Calculated properties

compound, method, remark, shortest distance to an Rh atom at the transition state of the lowest-barrier hop [Å], hTS of the easiest hop (zero at the clean surface's outermost atom) [Å], Bader charge at the transition state of the lowest-barrier hop [e], adatom spin moment magnitude (Hirshfeld) at the lowest-barrier hopping saddle point [μB]
Al adatom on Rh(100), r2SCAN+rVV10, the program warned about an electronic state, 2.34, 1.89, 1.15, 0.00